| crystal | symmetry | case | method | remark | result |
|---|---|---|---|---|---|
| Ag$_7$Cu | Fm$\bar{3}$m | - | GFN1-xTB (tight binding) | - | lowest optical phonon at the zone centre (negative if imaginary) 51.65 cm⁻¹ |
| HfZrNbTe$_6$ | P3m1 | - | r²SCAN+rVV10 | - | density of states within about 0.2 eV of the Fermi level 0.426 states/eV per atom |
| ScAl3N4 | P3m1 | +1% biaxial strain in the (0001) plane | LDA | - | energy relative to the unstrained cell 2.293 meV/atom; mean in-plane stress, positive in tension 3.338 GPa |
| MnIrCoGe | F$\bar{4}$3m | at 9 gigapascals | LDA | - | net magnetic moment 1.3 μB/atom |
| CaRhNiPb2 | I-4m2 | - | LDA | - | density of states within about 0.2 eV of the Fermi level 0.535 states/eV per atom |
| ordered Ti$_2$Se$_{0.5}$S$_{0.5}$ | P$\bar{6}$m2 | in the unit cell of Hf$_4$SeS | SOGGA | doubtful: the average over energy may be far from the value at the Fermi level itself, and can even change the other way | density of states within about 0.2 eV of the Fermi level 0.923 states/eV per atom |
| KBaBiI$_6$ | P312 | - | WC | - | formation energy -1.4 eV/atom |
| V3S2 | I4/mmm | at 1.5 GPa | r²SCAN+D3(BJ) | - | density of states within about 0.2 eV of the Fermi level 0.653 states/eV per atom |
| Zr$_2$TiSSe$_5$ | Cm | at 2 gigapascals | HSE06+D3(BJ) | - | theoretical smallest direct gap 0.562 eV |
| CsPbBr$_3$ | R$\bar{3}$c | - | HSE06 | without LO-TO splitting | highest zone-center phonon frequency 154 cm-1 |
| ZrRuFePb | F-43m | on the lattice of ZrRuFeSn | r2SCAN | - | mean distance to the nearest neighbour 2.742 Å; mean distance from the Pb site to its 8 nearest neighbours 2.742 Å |
| MgCN2 | R-3m | +1% uniaxial strain along [0001] | LDA | - | volume 11 Å³/atom |